Calculated properties

## Ag24Pd11As (Cm)
r2SCAN results
bulk modulus B: 121 GPa

## PdO2 (C2/m)
r2SCAN+rVV10 results
bulk modulus B: 105 GPa

## TaZr17Zn17N36 (Cm)
r2SCAN results
bulk modulus B: 185 GPa

## Ca2Hg3CdO6 (P-3m1)
r2SCAN results
bulk modulus B: 82 GPa